Computed values

formula & symmetry & case & theory & calculated smallest direct gap [eV] \\
\hline
cubic RuTaLiSi & F$\bar{4}$3m, no. 216 & - & r2SCAN+SOC & 1.689 \\
trigonal AlGaInAs$_3$ & P3m1, no. 156 & (11$\bar{2}$0) facet, film thickness 8.2 Å & HSE06 hybrid DFT & 1.966 \\
rhombohedral LaCsSTe & R3m, no. 160 & (11$\bar{2}$0) facet, film thickness 11.2 Å & HSE06 hybrid DFT & 2.380 \\
hexagonal lutetium oxyselenide & P6$_3$/mmc, no. 194 & (11$\bar{2}$0) facet, film thickness 5.6 Å & HSE06 hybrid DFT & 2.960 \\
orthorhombic La$_2$STe$_2$ & Cmc2$_1$, no. 36 & (0 1 0) facet, film thickness 8.8 Å & r2SCAN meta-GGA & 1.860 \\
trigonal Al$_2$GaAs$_3$ & P3m1, no. 156 & (11$\bar{2}$0) facet, film thickness 4.0 Å & HSE06@PBE & 2.684 \\
Sr2ZnO3 & C2/c & (001) surface, 11.8 Å film & HSE06 hybrid DFT & 3.580 \\
LiYS2 & I41/amd & (101) surface, 9.7 Å film & EV93 & 2.904 \\
orthorhombic HgAg$_2$SI$_2$ & Cmc2$_1$, no. 36 & (1 0 0) facet, film thickness 13.6 Å & r2SCAN meta-GGA & 1.914 \\
monoclinic AlGaSc$_2$N$_4$ & C2/m, no. 12 & (0 1 0) facet, film thickness 7.7 Å & HSE06 hybrid DFT & 2.134 \\
Pb2HgO2Cl2 & C2/m & sheet, 1 layer & rev-vdW-DF2 & 3.150 \\
Al2Si2O7 & - & (010) film, about 12 Å thick (on the ordered crystal's own axes), with In for the outermost Al & DFT-LDA & 2.756 \\